DFT results

harmonic transition-state theory on r2SCAN+rVV10//rev-vdW-DF2 run on reaction Rh(MeCp)(chd)* → Rh(MeCp)* + chd* on Rh(111) precovered with 7.6 CO per nm², 1.57 nm² cell, chd: 1,3-cyclohexadiene (remark: the same calculation in rev-vdW-DF2 missed its lab check on clean surfaces' barriers; the barrier may be too high, as the path starts above the reactants' lowest state; any barrier to entering the layer is left out; the slab's lower magnetic state isn't used; may be too fast, as any rise to the separated fragments isn't counted) finished: log10 of the reaction probability per collision from the gas (300 °C, if the layer doesn't block it) = 0.0
harmonic transition-state theory on r2SCAN+rVV10//rev-vdW-DF2 run on RuF5(a) → RuF4(a) + F(a) on the Ru(0001) surface with a preadsorbed zinc density of 15.7 atoms/nm², surface cell area 1.02 nm² (remark: the same calculation in rev-vdW-DF2 missed its lab check on clean surfaces' barriers; may be too fast, as any rise to the separated fragments isn't counted) finished: log10 of the reaction probability per collision from the gas (300 °C) = 0.0
harmonic transition-state theory on optB88-vdW//rev-vdW-DF2 run on HCOOH* dissociation into HCO* and OH* on O-precovered Mo(110) (10.7 O/nm²), surface cell area 1.12 nm² (remark: the same calculation in rev-vdW-DF2 missed its lab check on clean surfaces' barriers; the layer has a lower arrangement that the search missed; the barrier may be far too high, as the path may not begin at the reactant's lowest pose; counts from the reactant's rearranged layer; the top may be too high, as its layer is in a higher form than the reactant's; any barrier to entering the layer is left out) finished: log10 of the reaction probability per collision from the gas (300 °C, if the layer doesn't block it) = -0.1
harmonic transition-state theory on RPBE//rev-vdW-DF2 run on the reaction AlH3(N(CH3)3)* → AlH2(N(CH3)3)* + H* on Ir(111) precovered with 3.1 acac per nm², 1.61 nm² cell, acac: acetylacetonate (remark: the layer has a lower arrangement that the search missed; the layer rearranges into a higher form than its reference, and a lower one may exist; the search may have missed a lower arrangement of the layer; any barrier to entering the layer is left out; may be too fast, as any rise to the separated fragments isn't counted) finished: log10 of the reaction probability per collision from the gas (300 °C, if the layer doesn't block it) = 0.0